Calculated properties

We ran DFT (PBEsol) on a freestanding sheet of Bi3SbSe2Te4 (under an in-plane biaxial strain of +1.5%) and found that its average nearest-neighbor distance is 2.974 angstrom, its out-of-plane distance between the outermost atoms is 7.231 angstrom, its shortest Se–neighbor distance in the first coordination shell is 2.857 angstrom and its maximum first-shell bond length around selenium is 2.885 angstrom.

We ran DFT (PBE) on a freestanding sheet of CoCl2 (uniaxial strain εyy = +0.5%, y in-plane and ⊥ shortest lattice vector) and found that its average nearest-neighbor distance is 2.440 angstrom, its out-of-plane distance between the outermost atoms is 2.649 angstrom, its shortest Cl–neighbor distance in the first coordination shell is 2.440 angstrom, its maximum first-shell bond length around chlorine is 2.449 angstrom and its in-plane strain perpendicular to the loading direction is -0.139 %.

When YTaO4 in I-4m2 (on the lattice of ScTaO4) is calculated with DFT (PBEsol), the average nearest-neighbor distance is 1.962 angstrom and the average of the 6 shortest interatomic distances from the Y site is 2.156 angstrom.

We ran r²SCAN+D3(BJ) on realgar (AsS) (shear strain of +3.6% between the [010] and [001] directions) and found that its average nearest-neighbor distance is 2.239 angstrom, its shortest S–neighbor distance in the first coordination shell is 2.236 angstrom and its maximum first-shell bond length around sulfur is 2.255 angstrom.

We ran DFT (PBE) on a freestanding sheet of Mg2SiSe6S (under an in-plane biaxial strain of +1.5%) (remark: doubtful: the cells may differ in a second way, such as a distortion that only some of them made, so their differences needn't come from the stated change) and found that its average nearest-neighbor distance is 2.366 angstrom, its out-of-plane distance between the outermost atoms is 3.380 angstrom, its shortest Si–neighbor distance in the first coordination shell is 2.272 angstrom and its maximum first-shell bond length around silicon is 2.332 angstrom.

When GeSi2O6 in C2 (-3% [100] uniaxial strain, lateral dimensions fixed) is calculated with DFT (PBE), the average nearest-neighbor distance is 1.655 angstrom, the shortest O–neighbor distance in the first coordination shell is 1.637 angstrom and the maximum first-shell bond length around oxygen is 1.768 angstrom.

When ordered Cd0.25Zn0.75O in P3m1 (at the lattice parameters of MgZn3O4) is calculated with DFT (PBEsol), the average nearest-neighbor distance is 1.944 angstrom and the average of the 4 shortest interatomic distances from the Cd site is 2.110 angstrom.

We ran DFT (PBE) on ordered Hf0.25Zr0.75Si2 in Amm2 (at the lattice parameters of HfTi3Si8) and found that its average nearest-neighbor distance is 2.513 angstrom and its average of the 10 shortest interatomic distances from the Zr site is 2.705 angstrom.

We ran DFT (PBE) on a freestanding sheet of GeBi2Se2Te2 (uniaxial strain εyy = +2%, y in-plane and ⊥ shortest lattice vector) and found that its average nearest-neighbor distance is 2.951 angstrom, its out-of-plane distance between the outermost atoms is 10.77 angstrom, its shortest Se–neighbor distance in the first coordination shell is 2.900 angstrom, its maximum first-shell bond length around selenium is 3.302 angstrom and its in-plane strain perpendicular to the loading direction is -0.547 %.

We ran DFT (PBEsol) on HfSiW2O10 in Pmm2 (at the lattice parameters of HfGeW2O10) and found that its average nearest-neighbor distance is 1.821 angstrom and its average of the 4 shortest interatomic distances from the Si site is 1.784 angstrom.

When Cu3GeO4 in Cm (at the lattice parameters of Sn3GeO4) is calculated with rev-vdW-DF2, the average nearest-neighbor distance is 1.889 angstrom and the average of the 4 shortest interatomic distances from the Cu site is 2.087 angstrom.

We ran DFT (PBE) on VO2 in P42/mnm (on the lattice of SnO2) and found that its average nearest-neighbor distance is 2.050 angstrom and its average of the 6 shortest interatomic distances from the V site is 2.085 angstrom.

We ran r2SCAN meta-GGA on ZnCd3Te2Se2 in Amm2 (-3.6% [001] uniaxial strain, lateral dimensions fixed) and found that its average nearest-neighbor distance is 2.600 angstrom, its shortest Cd–neighbor distance in the first coordination shell is 2.619 angstrom and its maximum first-shell bond length around cadmium is 2.778 angstrom.

We ran DFT (PBE) on a sheet of NbMo2S3Se3 (+2% biaxial strain in its plane) and found that its average nearest-neighbor distance is 2.474 angstrom, its out-of-plane distance between the outermost atoms is 3.446 angstrom, its shortest S–neighbor distance in the first coordination shell is 2.409 angstrom and its maximum first-shell bond length around sulfur is 2.483 angstrom.

When GeScInSe4 in I-4m2 ((001) biaxial strain, ε∥ = +3%, ε⊥ = 0) is calculated with DFT (PBEsol), the average nearest-neighbor distance is 2.697 angstrom, the shortest Sc–neighbor distance in the first coordination shell is 2.666 angstrom and the maximum first-shell bond length around scandium is 2.819 angstrom.

We ran DFT-LDA on Cd4TeO7 in F-43m (at the lattice parameters of Hg4TeO7) and found that its average nearest-neighbor distance is 2.014 angstrom and its average of the 4 shortest interatomic distances from the Cd site is 2.175 angstrom.

When ordered In0.5Ga0.5Se in R3m ((0001) biaxial strain, ε∥ = +2%, ε⊥ = 0) is calculated with PBE+D3(BJ), the average nearest-neighbor distance is 2.590 angstrom, the shortest In–neighbor distance in the first coordination shell is 2.626 angstrom and the maximum first-shell bond length around indium is 2.645 angstrom.

We ran PBE+D3(BJ) on CuAsCl4 in C2/m (at the lattice parameters of CuSbCl4) and found that its average nearest-neighbor distance is 2.514 angstrom and its average of the 6 shortest interatomic distances from the As site is 2.541 angstrom.

We ran r2SCAN meta-GGA on ordered Cd0.5Zn0.5Te in P3m1 ((0001) biaxial strain, ε∥ = +2%, ε⊥ = 0) and found that its average nearest-neighbor distance is 2.731 angstrom, its shortest Te–neighbor distance in the first coordination shell is 2.673 angstrom and its maximum first-shell bond length around tellurium is 2.856 angstrom.

When NiCo3Si8 in Pm-3m (+2.4% [001] uniaxial strain, lateral dimensions fixed) is calculated with DFT (PBE), the average nearest-neighbor distance is 2.344 angstrom, the shortest Co–neighbor distance in the first coordination shell is 2.342 angstrom and the maximum first-shell bond length around cobalt is 2.345 angstrom.

When LuYO3 in R-3c is calculated with DFT (PBEsol) (remark: doubtful), the average nearest-neighbor distance is 2.156 angstrom.

When Zn3CdS3Se in Cm ((001) biaxial strain, ε∥ = +1.6%, ε⊥ = 0) is calculated with DFT (PBE), the average nearest-neighbor distance is 2.416 angstrom, the shortest Se–neighbor distance in the first coordination shell is 2.512 angstrom and the maximum first-shell bond length around selenium is 2.536 angstrom.

We ran r2SCAN meta-GGA on B2NAs in Pm (+3% shear strain between [001] and [010]) and found that its average nearest-neighbor distance is 1.682 angstrom, its shortest As–neighbor distance in the first coordination shell is 1.928 angstrom and its maximum first-shell bond length around arsenic is 2.287 angstrom.

We ran DFT (PBEsol) on Ga4P2AsSb in Pmm2 (at the lattice parameters of In4P2AsSb) and found that its average nearest-neighbor distance is 2.605 angstrom and its average of the 4 shortest interatomic distances from the Ga site is 2.640 angstrom.

We ran DFT (PBE) on AlIn2ScO6 in R3 (at the lattice parameters of ScGa2AlO6) and found that its average nearest-neighbor distance is 1.910 angstrom and its average of the 6 shortest interatomic distances from the In site is 2.127 angstrom.

When a sheet of GaS is calculated with DFT (PBEsol) (remark: doubtful), the average nearest-neighbor distance is 2.327 angstrom and the shortest Ga–neighbor distance in the first coordination shell is 2.327 angstrom.

We ran DFT (PBEsol) on CdAg2 in P6_3/mmc (at the lattice parameters of Cu2Cd) and found that its average nearest-neighbor distance is 2.582 angstrom and its mean distance between the Ag site and its first-shell neighbors is 2.584 angstrom.

We ran DFT (PBEsol) on LiCuVO4 in Imma (-4.5% biaxial strain in the (010) plane, other dimensions held) and found that its average nearest-neighbor distance is 1.783 angstrom, its shortest O–neighbor distance in the first coordination shell is 1.672 angstrom and its maximum first-shell bond length around oxygen is 2.018 angstrom.

We ran DFT (PBE) on spinel Cr2ZnSe4 (-2.4% [111] uniaxial strain, lateral dimensions fixed) and found that its average nearest-neighbor distance is 2.475 angstrom, its shortest Cr–neighbor distance in the first coordination shell is 2.522 angstrom and its maximum first-shell bond length around chromium is 2.528 angstrom.

We ran DFT (PBE) on tetragonal BaTiO3 in P4mm (-4.5% uniaxial strain along [001], other dimensions held) and found that its average nearest-neighbor distance is 2.102 angstrom and its maximum first-shell bond length around oxygen is 2.002 angstrom.

We ran DFT (PBE) on a freestanding sheet of TiSn2S6 and found that its average nearest-neighbor distance is 2.506 angstrom, its out-of-plane distance between the outermost atoms is 2.887 angstrom, its lattice constant a is 6.298 angstrom and its average of the 6 shortest interatomic distances from the Ti site is 2.484 angstrom.

When BiAsSe2Te in R3m (at the lattice parameters of BiSbSe2Te) is calculated with PBE+D3(BJ), the average nearest-neighbor distance is 2.849 angstrom and the average of the 6 shortest interatomic distances from the As site is 2.870 angstrom.